{"compound": "elementary step Ru(acac)2(CO)₂(ads) → Ru(acac)(CO)₂(ads) + acac(ads) on B-precovered Ru(10-15) (10.6 B/nm²)", "system": "1.69 nm² cell, acac: acetylacetonate", "method": "r2SCAN+rVV10//rev-vdW-DF2", "remark": "the same calculation in rev-vdW-DF2 missed its lab check on clean surfaces' barriers; the barrier may be too high, as the path starts above the reactants' lowest state; the surface itself rearranges; the search may have missed a lower arrangement of the layer; the clean surface was searched harder than the layer; DFT didn't follow the whole path; it binds differently on the clean surface; the clean surface's value is doubtful", "energy of the transition state less that on the clean surface, both relative to the gas [eV]": 1.40}
{"compound": "the reaction Mo((CH3)3CN)2(N(CH3)2)2* → Mo((CH3)3CN)2(CH3NCH2)(N(CH3)2)* + H* on Mo(321) precovered with 7.8 H per nm²", "system": "1.67 nm² cell", "method": "r2SCAN+rVV10//rev-vdW-DF2", "remark": "the same calculation in rev-vdW-DF2 missed its lab check on clean surfaces' barriers; the clean surface's value is doubtful", "energy of the transition state less that on the clean surface, both relative to the gas [eV]": 0.87}
{"compound": "surface reaction CH₃CH(CH₃)OH* → CH₃CH(CH₃)O* + H* over Rh(111) at a Me-amd coverage of 2.5 per nm²", "system": "1.57 nm² cell, Me-amd: N,N'-dimethylacetamidinate", "method": "rev-vdW-DF2", "remark": "this method missed its lab check on clean surfaces' barriers; it binds differently on the clean surface; the clean surface's cell may differ in width", "energy of the transition state less that on the clean surface, both relative to the gas [eV]": -0.09}